Simulation summary

Hf-Pd-Zn compound HfPd₆Zn₅ [Cmmm], (0 1 0) slab, 6.0 Å thick by r2SCAN+SOC -> vacuum work function 4.49 eV
Nb₂AgF₁₂ (niobium silver fluoride) [P1̄], isolated sheet, layer number N = 1 by r2SCAN+D3(BJ) -> enthalpy of formation -2.88 eV per atom
Mn-Co-Ni compound Mn₄Co₃Ni [I4/mmm], (1 0 0) slab, 10.0 Å thick by r2SCAN+rVV10 (remark: doubtful: it includes the strain energy of another functional's geometry) -> E_surf 2.68 J m⁻²
Ir2Rh, (001) film, about 11 Å thick, with Ag for the outermost Rh by DFT (PBEsol) -> computed Eg 0.00 eV